Simulation summary

Crystal  Symmetry  System  Method  Remark  Ionization potential (IP) [eV]  experiment
GeSi2 (100)  No. 119  H-capped slab of thickness 5.9 Å  PBE  -  4.79  -
Sc4S3Se3  -  nanosheet  WC  -  6.50  -
MoSeTe  R3m  sheet, 2 layers  LDA  doubtful  5.54  -
NbOI2  C2  sheet, 1 layer  r²SCAN+D3(BJ)  -  5.53  -
ZnGeN2 (zinc germanium nitride)  No. 14  (010) face, 12.7 Å thin film  RPBE  -  5.64  -
WMoO6  Pmc21  sheet, 2 layers  r²SCAN+rVV10  doubtful  9.13  -
Zn2SSe (11-20)  No. 156  3.9 Å thin film  HSE06@PBE  -  6.95  -
o-silicon phosphide  -  nanosheet, layer number N = 1  optB88-vdW  -  6.05  -
TaWS4  No. 8  nanosheet, layer number N = 1  LDA  -  5.99  -
γ-gallium selenide  No. 160  nanosheet, 2 layers thick  LDA  -  5.69  GaSe (phase not stated): ionisation energy 5.4 eV
indium antimonide-I (110)  -  9.2 Å thin film  PBEsol  -  4.58  ionisation energy 4.77 eV (single crystal, (110) face, photoelectric threshold)
Mo2S3Te  No. 8  nanosheet, 2 layers thick  r²SCAN+D3(BJ)  doubtful  6.09  -